Computed values

| crystal | symmetry | theory | electric field gradient V_zz at O [×10²¹ V/m²] | asymmetry parameter η of the O EFG tensor | O NQCC (absolute value) [MHz] | highest-frequency O NQR line [MHz] | electric field gradient V_zz at S [×10²¹ V/m²] | asymmetry parameter η of the S EFG tensor |
|---|---|---|---|---|---|---|---|---|
| monoclinic C15H16N2OS | P2_1 | r2SCAN+rVV10 | -13.9 | 0.07 | 8.61 | 2.58 | -20.3 | 0.79 |